DFT-HSE06 gives a neutral Y vacancy (V_Y) (site 1 of 2) in Y3Sc2In3N8 (space group C2/m) (supercell size: 32 atoms, reference: pure elements) (remark: doubtful: it includes the strain energy of another functional's geometry) a defect formation energy of 10.02 eV. DFT-PBEsol predicts that a neutral native Ag interstitial (Ag_i) in SrAg6Zn6 (space group C2/m) (supercell size: 26 atoms, reference: pure elements) has a defect formation energy of 1.85 eV. r²SCAN+SOC gives neutral interstitial C (C_i) in Ti5Te8 (space group C2/m) (tellurium-rich, 26 atoms/cell) (remark: doubtful: it includes the strain energy of another functional's geometry) a defect formation energy of 1.79 eV. SevenNet-l3i5+D3(BJ) (machine-learned potential) predicts that a neutral Ga vacancy (V_Ga) (next to 3 As and 1 P) in Ga3AlPAs3 (space group P3m1) (supercell size: 32 atoms, reference: pure elements) has a defect formation energy of 2.51 eV. MACE-MPA-0+D3(BJ) (machine-learned potential) predicts that a neutral O vacancy (V_O) (3-fold site) in LaZr2NbO8 (space group C2) (supercell size: 24 atoms, reference: pure elements) has a defect formation energy of 4.91 eV. vdW-DF2 predicts that a neutral O interstitial in In2GaN3 (space group Cc) (36-atom cell, from the pure elements) (remark: doubtful: it includes the strain energy of another functional's geometry) has a defect formation energy of 1.58 eV. PET-OMat-S+D3(BJ) (machine-learned potential) predicts that neutral interstitial Cu (Cu_i) in La3SO3 (space group R-3) (supercell size: 28 atoms, reference: pure elements) has a defect formation energy of 0.38 eV. optB86b-vdW gives a neutral native P interstitial (P_i) in Y2RuNi3P4 (space group P-4m2) (supercell size: 30 atoms, reference: pure elements) (remark: doubtful: it includes the strain energy of another functional's geometry) a defect formation energy of 3.22 eV. DFT-r2SCAN gives a neutral Ni vacancy (V_Ni) (site 2 of 3) in Y2Ni4AuAs3 (space group P-4m2) (supercell size: 30 atoms, reference: pure elements) a defect formation energy of 0.52 eV. DFT-PBEsol gives a neutral Sn vacancy (V_Sn) (site 1 of 4) in Sn4Ge4SeTe7 (space group P1) (supercell size: 32 atoms, reference: pure elements) a defect formation energy of 0.64 eV. DFT-HSE06 gives a neutral Ge-on-P antisite (site 2 of 3) in CuGe2P3 (space group Cc) (36-atom cell, from the pure elements) (remark: doubtful: it includes the strain energy of another functional's geometry) a defect formation energy of 0.99 eV. DFT-HSE06 predicts that a neutral Rh antisite on the P site (Rh_P) in BaRh2P2 (space group I4/mmm) (supercell size: 25 atoms, reference: pure elements) (remark: doubtful: it includes the strain energy of another functional's geometry) has a defect formation energy of 0.92 eV.